Computed values

At the r2SCAN level, Ti6ZnGa in Pm-3 shows a shear modulus of 75 GPa and a Young's modulus of 185 GPa. At the r2SCAN level, MoSb2Se in P2_1/c shows a shear modulus of 29 GPa and a Young's modulus of 73 GPa. At the r2SCAN level, LuAg2Cd in Fm-3m shows a shear modulus of 24 GPa and a Young's modulus of 66 GPa. At the r2SCAN level, TiVB2 in Amm2 shows a shear modulus of 215 GPa and a Young's modulus of 500 GPa. According to r2SCAN, Sc2PdIn in P4/mmm has a shear modulus of 35 GPa and a Young's modulus of 92 GPa. At the r2SCAN level, FeGaAl in I4mm shows a shear modulus of 98 GPa and a Young's modulus of 231 GPa. According to r2SCAN, TlHfF5 in P21/c has a shear modulus of 18 GPa and a Young's modulus of 49 GPa. At the r2SCAN level, AgPtO2 in P2/m shows a shear modulus of 37 GPa and a Young's modulus of 101 GPa. According to r2SCAN, Sr2Rh in Fm-3m has a shear modulus of 12 GPa and a Young's modulus of 33 GPa. At the r2SCAN level, NaYZn17 in R3m shows a shear modulus of 46 GPa and a Young's modulus of 118 GPa. According to r2SCAN, Sr2Pt3O8 in C2/m has a shear modulus of 41 GPa and a Young's modulus of 110 GPa. At the r2SCAN+rVV10 level, VMo3Sb4O4F36 in P1 shows a shear modulus of 11 GPa and a Young's modulus of 27 GPa. At the r2SCAN level, Sc3Fe2Si3 in Cmcm shows a shear modulus of 85 GPa and a Young's modulus of 203 GPa. At the r2SCAN+rVV10 level, YGa in Cmcm shows a shear modulus of 50 GPa and a Young's modulus of 123 GPa. According to r2SCAN, LaY2Ga4 in Immm has a shear modulus of 53 GPa and a Young's modulus of 128 GPa. According to r2SCAN, ZrWSi in Pnma has a shear modulus of 114 GPa and a Young's modulus of 288 GPa. At the r2SCAN+rVV10 level, AgMg3Se4 in Pm-3m shows a shear modulus of 42 GPa and a Young's modulus of 105 GPa. At the r2SCAN level, Sr2SnSe3F2 in Pnma shows a shear modulus of 26 GPa and a Young's modulus of 65 GPa. At the r2SCAN level, Mg9In in P-6m2 shows a shear modulus of 22 GPa and a Young's modulus of 55 GPa. According to r2SCAN+U, NaFeF3 in Pnma has a shear modulus of 25 GPa and a Young's modulus of 68 GPa. According to r2SCAN+rVV10, Rh3Cu2Sb in P-3m1 has a shear modulus of 64 GPa and a Young's modulus of 175 GPa. At the r2SCAN+rVV10 level, ScZnIn2 in P4/mmm shows a shear modulus of 51 GPa and a Young's modulus of 125 GPa. At the r2SCAN level, CaGe3O4 in P-62c shows a shear modulus of 25 GPa and a Young's modulus of 66 GPa. At the r2SCAN level, SrBi2Te4 in Pnma shows a shear modulus of 14 GPa and a Young's modulus of 37 GPa.